Simulation summary

1. ordered Ba<sub>0.5</sub>Ca<sub>0.5</sub>Au<sub>5</sub> (space group Pmmm, orthorhombic), neutral vacancy on the Au sublattice (VAu) (site 1 of 5), pure-element reservoirs, 24-atom supercell: PBEsol E<sub>f</sub> 0.73 eV
2. MnFeAs (space group P-62m, hexagonal), P-on-As substitution (PAs) (next to 6 Fe and 3 Mn), 1 out of 9: r2SCAN energy of substitution -1.28 eV
3. PbCdSnTe<sub>3</sub>(0 1 0) (space group Imm2, orthorhombic), 12.6-Å-thick slab: HSE06 electron affinity (EA) 4.07 eV
4. RuRh<sub>4</sub>Al<sub>5</sub> (space group P4/mmm, tetragonal): HSE03 DOS within ~0.4 eV of E<sub>F</sub> 0.181 states/eV per atom
5. Nb<sub>4</sub>CrN<sub>5</sub>(1 0 0) (space group I4/m, tetragonal), 10.3-Å-thick slab: r2SCAN (remark: doubtful) work function φ 3.06 eV
6. Pt<sub>2</sub>B (space group P6<sub>3</sub>/mmc, hexagonal), Ta-on-Pt substitution (TaPt), 1 out of 16: BLYP DOS within ~0.4 eV of E<sub>F</sub> 0.483 states/eV per atom
7. LiPF<sub>6</sub>(1 1 0) (space group Fm-3m, cubic), 12.9-Å-thick slab: HSE06 calculated E<sub>g</sub> (direct) 9.443 eV
8. ordered SnSe<sub>0.25</sub>Te<sub>0.75</sub> (space group Cmmm, orthorhombic), Br-on-Se substitution (BrSe), 1 out of 4: LDA (remark: doubtful: it includes the strain energy of another functional's geometry) energy of substitution -0.13 eV
9. InGaAlSb<sub>3</sub> (space group P2, monoclinic), Si-on-In substitution (SiIn), 1 out of 4: HSE06 calculated maximum gap around the Fermi energy 0.467 eV, calculated energy separation between the highest filled and lowest empty states 0.000 eV
10. ordered Cs<sub>0.5</sub>Rb<sub>1.5</sub>LiSb (space group Pm, monoclinic): PBEsol hole conductivity effective mass (directional harmonic mean) 2.008 mₑ, maximum zone-centre vibrational frequency of the computational cell 435.7 cm⁻¹, median ħω of optical transitions 2.682 eV, enthalpy of mixing ΔH<sub>mix</sub> from the Cmcm end members Cs<sub>2</sub>LiSb and Rb<sub>2</sub>LiSb 2.6 meV atom⁻¹
11. TiSn<sub>3</sub>S<sub>4</sub>Te<sub>4</sub> (space group Cm, monoclinic), neutral vacancy on the S sublattice (VS) (site 3 of 3), 24-atom host supercell: rev-vdW-DF2 calculated energy separation between the highest filled and lowest empty states 0.018 eV
12. BaAuSn (space group Imm2, orthorhombic), neutral vacancy on the Au sublattice (VAu), 24-atom host supercell: PBEsol DOS within ~0.4 eV of E<sub>F</sub> 0.367 states/eV per atom